Calculated properties

Task: estimate the r2SCAN+SOC result for RbIF4 in C2/c, no. 15.
Answer: SOC-induced valence-band spin splitting 0.00 meV, VB spin-splitting coefficient α 0.00 eV Å, spin-orbit-induced spin splitting in the conduction band 0.00 meV and linear spin-splitting coefficient of the conduction band 0.00 eV Å